* Pb3SnSe2Te2 in R3m, neutral Te-on-Se antisite (next to 6 Pb), 32-atom cell: DFT-PBEsol theoretical HOMO-LUMO gap 0.165 eV
* FeGa3 in P4_2/mnm, Ga-site Li (3-fold site), 1 in 24: DFT-PBEsol theoretical HOMO-LUMO gap 0.000 eV
* HgZnSn2Sb4 in I-4: DFT-HSE06 theoretical HOMO-LUMO gap 0.066 eV
* MoGa3 in P4_2/mnm, Ga-site Li (3-fold site), 1 in 24: DFT-PBEsol theoretical HOMO-LUMO gap 0.000 eV
* Y15AuO24 in R-3: DFT-PBEsol theoretical HOMO-LUMO gap 0.623 eV
* LaPSe in Pnma, neutral La vacancy, 24-atom cell: DFT-PBEsol theoretical HOMO-LUMO gap 0.000 eV
* Zn3Si3WO12 in R3, Si-site Ga, 1 in 6: r2SCAN+rVV10 theoretical HOMO-LUMO gap 1.175 eV
* In3Ga2AlAs6 in Pm, neutral As-on-Ga antisite (site 1 of 2), 24-atom cell: DFT-r2SCAN theoretical HOMO-LUMO gap 0.000 eV
* MgZn5Te6 in P3m1, Te-site Sb (site 5 of 6), 1 in 18: DD-r2SCANH theoretical HOMO-LUMO gap 0.000 eV
* Zr2TiS2Se4 in P3m1, neutral Se vacancy (site 2 of 4), 36-atom cell: DFT (LDA) theoretical HOMO-LUMO gap 0.000 eV
* BaTi2Nb2O6 in Cmmm: WC theoretical HOMO-LUMO gap 0.000 eV
* Nb2O5 in P-1, Nb-site Al, 1 in 8: DFT-HSE06 theoretical HOMO-LUMO gap 1.186 eV, total magnetic moment per cell 2 μB, largest local spin magnetic moment μ_spin 1.114 μB
* ZrTe3, neutral Zr on the Te site (next to 4 Zr) in a sheet, 32-atom cell: DFT-PBEsol theoretical HOMO-LUMO gap 0.000 eV
* InGa3Al3Sb7 in R3m, Se substituting for Sb (site 6 of 7), 1 in 28: BEEF-vdW theoretical HOMO-LUMO gap 0.000 eV
* AgIn3P2Te2 in P-4m2, In-site Pb (next to 2 P and 2 Te), 1 in 12: DFT-HSE06 theoretical HOMO-LUMO gap 0.000 eV
* Sb2AsS2 in C2/m, Sb-site Au (3-fold site), 1 in 12: HSE12s theoretical HOMO-LUMO gap 0.276 eV
* UH2O4 in Cmce, U-site Pu, 1 in 8: DFT-HSE06 theoretical HOMO-LUMO gap 2.853 eV, total magnetic moment per cell 2 μB, largest local spin magnetic moment μ_spin 1.691 μB
* trirutile-type NiTa2O6, Ta-site Zn, 1 in 8: DFT-HSE06 theoretical HOMO-LUMO gap 0.602 eV, total magnetic moment per cell 5 μB, largest local spin magnetic moment μ_spin 1.714 μB
* SnTe in Pnma, Te-site Se, 6.25% Se: vdW-DF-cx theoretical HOMO-LUMO gap 0.199 eV
* GeSi3 in P3m1, Si-site B (site 3 of 6), 1 in 24: DFT-HSE06 theoretical HOMO-LUMO gap 0.000 eV
* Hg3As2Cl2 in P-1, As-site S, 1 in 10: HSE06+D3(BJ) theoretical HOMO-LUMO gap 0.000 eV
* Cu3AsS4 in Pmn2_1, As-site Mo, 1 in 4: DFT-HSE06 (remark: doubtful: a missing or small moment may come from starting with too little spin, or none) theoretical HOMO-LUMO gap 0.000 eV
* MgHfNi2Bi2 in Fdd2, neutral Hf vacancy defect, 24-atom cell: TM theoretical HOMO-LUMO gap 0.000 eV
* K2Ti2O5 in C2/m, O-site N (next to 1 Ti), 1 in 20: DFT-HSE06 theoretical HOMO-LUMO gap 2.305 eV, total magnetic moment per cell 1 μB, largest local spin magnetic moment μ_spin 0.640 μB